When Rb$_{2}$PtSe$_{2}$ (space group Immm) is calculated with DFT (PBEsol), the V/N is 28.6 A^3/atom.
We ran MACE-MPA-0+D3(BJ) (machine-learned potential) on YHOSe (space group P2$_{1}$/m) ((001)-plane biaxial strain: -1.5%) and found that its V/N is 16.2 A^3/atom.
We ran SOGGA on Ga$_{6}$NPSb$_{4}$ (space group Pmm2) and found that its V/N is 23.2 A^3/atom.
When MoNiAl$_{2}$ (space group Fm$\bar{3}$m) ((001)-plane biaxial strain: +2%) is calculated with DFT (LDA), the V/N is 13.1 A^3/atom.